Calculated properties

Within DFT-LDA, the (11-20) facet of rhombohedral ordered Zr0.5Ti0.5N (No. 166) (film thickness 4.7 Å) (remark: doubtful) is found to have a density of states within about 0.2 eV of the Fermi level of 0.548 states/eV per atom.